Compound, Symmetry, Case, Functional, Remark, Result
Cd2Ga2Sn3, P1, -, GGA-PBEsol, -, density of states within about 0.4 eV of the Fermi energy 0.437 states/eV per atom; energy relative to the P-1 ordering with 50% unlike pairs 2.378 meV atom⁻¹
Ta-Nb compound Ta4Nb7, P-1, external pressure of 9 GPa, GGA-PBEsol, -, density of states within about 0.4 eV of the Fermi energy 1.340 states/eV per atom
Cr3Hf2Ta3C8 (chromium hafnium tantalum carbide), P2/m, -, HSE, -, density of states within about 0.4 eV of the Fermi energy 0.175 states/eV per atom; degree of spin polarisation around EF 29.47 %; highest spin moment of any atom 2.438 μ_B
Ca-Zn compound CaZn, Pm-3m, -, GGA-PBEsol, -, density of states within about 0.4 eV of the Fermi energy 0.675 states/eV per atom
Mn-Ru-Zn compound Mn2Ru3Zn, P-3m1, -, BEEF-vdW, -, density of states within about 0.4 eV of the Fermi energy 0.866 states/eV per atom; degree of spin polarisation around EF 39.68 %; highest spin moment of any atom 2.896 μ_B
Fe-Pt-Cu compound FePtCu, Imm2, 120-degree spiral spin configuration, AM05, -, density of states within about 0.4 eV of the Fermi energy 0.926 states/eV per atom; highest spin moment of any atom 2.802 μ_B; energy difference E − E(ferromagnetic start) 168.0 meV per Fe atom
Ge3NbO8, Cmmm, at the lattice parameters of Hf3NbO8, GGA-PBEsol, -, density of states within about 0.4 eV of the Fermi energy 0.162 states/eV per atom
Mn-Fe-Ni compound MnFe2Ni8, C2/m, under uniaxial strain of +1.2% in the [100] direction, r²SCAN, -, density of states within about 0.4 eV of the Fermi energy 0.748 states/eV per atom; degree of spin polarisation around EF -60.28 %; highest spin moment of any atom 3.556 μ_B
HfSbTe4, C2, -, rev-vdW-DF2, -, density of states within about 0.4 eV of the Fermi energy 0.523 states/eV per atom; energy relative to the C2/m ordering with 67% unlike pairs 11.51 meV atom⁻¹
Cr-Fe-Co-Al compound Cr4FeCoAl6, Amm2, -, r²SCAN, not the ground state; doubtful, density of states within about 0.4 eV of the Fermi energy 0.349 states/eV per atom; degree of spin polarisation around EF -41.67 %; highest spin moment of any atom 2.982 μ_B
Mo2RhNi8, C2/m, -, HSE, -, density of states within about 0.4 eV of the Fermi energy 0.608 states/eV per atom
C3Ge6Si5, Cm, under uniaxial strain of +1% in the [001] direction, GGA-PBEsol, -, density of states within about 0.4 eV of the Fermi energy 0.103 states/eV per atom; E_strain 0.687 meV atom⁻¹; uniaxial stress (tension positive) 1.406 GPa